Computed values

rhombohedral BiGe2SbTe5 (No. 160)
functional: DFT-HSE06
remark: doubtful: the step to a band edge, which was taken from another method's bands, may not hold here
calculated electronic band gap: 0.36 eV